Computed values

SrAgGe3 (space group I4mm), neutral Sr vacancy, 25-atom cell, from the pure elements by optPBE-vdW (remark: doubtful: it includes the strain energy of another functional's geometry) → formation enthalpy 2.7 eV
TaPtSSe<sub>3</sub> (space group P3m1), neutral vacancy on the Se sublattice (site 3 of 3), 24-atom supercell, referenced to the pure elements by r2SCAN+rVV10 → formation enthalpy 1.9 eV
SrZrGeO<sub>5</sub> (space group C2/c), neutral vacancy on the Sr sublattice, 32-atom supercell, referenced to the pure elements by MACE-MPA-0 (machine-learned potential) → formation enthalpy 8.7 eV
SrPdNiZn (space group R3m), neutral Zn-on-Pd antisite, 32-atom cell, from the pure elements by HSE06 hybrid DFT (remark: doubtful: it includes the strain energy of another functional's geometry) → formation enthalpy 0.8 eV
WSTe (space group Cm), neutral vacancy on the S sublattice (site 3 of 4), 24-atom supercell, referenced to the pure elements by r2SCAN meta-GGA (remark: doubtful: it includes the strain energy of another functional's geometry) → formation enthalpy 3.3 eV
Mn<sub>2</sub>Cl<sub>2</sub>BrI (space group Cm), neutral interstitial Mn, 24-atom supercell, referenced to the pure elements by vdW-DF-cx (remark: doubtful: it includes the strain energy of another functional's geometry) → formation enthalpy 2.9 eV
LaIrCoSi<sub>2</sub> (space group I-4m2), neutral vacancy on the Si sublattice, 25-atom supercell, referenced to the pure elements by r2SCAN-L (remark: doubtful: it includes the strain energy of another functional's geometry) → formation enthalpy 3.0 eV
KLaTi<sub>2</sub>O<sub>6</sub> (space group Imm2), neutral antisite K on the La sublattice, 40-atom supercell, referenced to the pure elements by r2SCAN meta-GGA → formation enthalpy 7.9 eV
Zr<sub>4</sub>RhGa (space group I422), neutral O at an interstitial site, 24-atom supercell, referenced to the pure elements by TM (remark: doubtful: it includes the strain energy of another functional's geometry) → formation enthalpy -4.5 eV
NbVB (space group I4/mmm), neutral N at an interstitial site, 30-atom supercell, referenced to the pure elements by PET-OMat-S (machine-learned potential) → formation enthalpy 0.8 eV
SrSnF<sub>6</sub> (space group P312), neutral Li at an interstitial site, 24-atom supercell, referenced to the pure elements by SevenNet-l3i5 (machine-learned potential) → formation enthalpy -2.2 eV
BaCaMgTe3 (space group Cmcm), neutral Te vacancy (6-fold site), 36-atom cell, from the pure elements by r2SCAN+D3(BJ) → formation enthalpy 3.9 eV
BaCuAs (space group P2<sub>1</sub>3), neutral O at an interstitial site, 24-atom supercell, referenced to the pure elements by r2SCAN+D4 (remark: doubtful: it includes the strain energy of another functional's geometry) → formation enthalpy -2.6 eV
In2GaBSb4 (space group Pmm2), neutral Ga-on-In antisite, 32-atom cell, from the pure elements by DFT (PBEsol) → formation enthalpy -0.2 eV
MgTiNi (space group P4/nmm), neutral Mg vacancy, 24-atom cell, from the pure elements by r2SCAN meta-GGA → formation enthalpy 1.6 eV
Al<sub>3</sub>PAs<sub>2</sub> (space group Pm), neutral antisite P on the Al sublattice (site 3 of 6), 48-atom supercell, referenced to the pure elements by optB86b-vdW (remark: doubtful: it includes the strain energy of another functional's geometry) → formation enthalpy 2.8 eV